Simulation summary

At the HISS level, H interstitial in amorphous In-Ti-O (In:Ti = 5:1) (simulation cell of 155 atoms, sample ID 4, Fermi level at the conduction band bottom, energies vs. ½H2) (remark: a learned potential made the glass; the activation energy is too high, to judge by measurements on In-Ga-Zn oxides) shows a lowest formation energy plus long-range migration barrier (charge +1) of 0.67 eV. According to HSE06 (relaxed in HSE06), interstitial H in amorphous In-Si-Zn oxide (In:Si:Zn = 3:1:2) (145-atom sample no. 2, Fermi level at the conduction band minimum, against ½H2) (remark: a learned potential made the glass; the activation energy is too high, to judge by measurements on In-Ga-Zn oxides) has a lowest formation energy plus long-range migration barrier (charge +1) of 0.43 eV.